Simulation summary

Calculations on HfNb2Si2 (P4/mbm, #127) with WC (remark: doubtful: it includes the strain energy of another functional's geometry) yield an E_form of -0.80 eV atom⁻¹.

Calculations on CdHg2Te3 (Cmc21, #36) with GGA-PBEsol yield an E_form of -0.21 eV atom⁻¹.

With r²SCAN, we obtain for AuCa6CuPt (P312, #149) an E_form of -0.44 eV atom⁻¹.

With r²SCAN, we obtain for SnC5Si2 (I-4) an E_form of 0.47 eV atom⁻¹.

With LDA, we obtain for Ca4GaP (P4/mmm, #123) an E_form of -0.64 eV atom⁻¹.

With HSE, we obtain for O12Rh2Y5 (C2/m, #12) an E_form of -2.73 eV atom⁻¹.

With PET-OMat-S (machine-learned potential), we obtain for CrHf2N4Zr (Pmmm, #47) an E_form of -1.44 eV atom⁻¹.

Calculations on Nb8Sn (I4/mmm, #139) with PET-OMat-S (machine-learned potential) yield an E_form of -0.03 eV atom⁻¹.